DFT results

Task: estimate the r2SCAN result for the (10-13) ScAgSe2 surface (space group P-3m1) (remark: perhaps lowered by a distortion).
Answer: surface energy per unit area 0.48 J/m^2

Task: estimate the Boltzmann equation in the hybrid HSE06 result for IrMnO4 (space group I41md) (temperature: 300).
Answer: average fractional linewidth Γ/ω at T = 300 K from the HSE06 phonon BTE 0.49 % and fractional contribution of the wave-like channel to κph at T = 300 K (BTE, HSE06 force constants) 0.49 %

Task: estimate the r²SCAN+rVV10 result for GaSiTe3 (space group P-31m).
Answer: net magnetic moment μ 0.00 μ_B/atom

Q: What does r2SCAN give for the (10-10) surface of WCo3 (space group P-6m2)?
A: The surface energy per unit area is 2.03 J/m^2.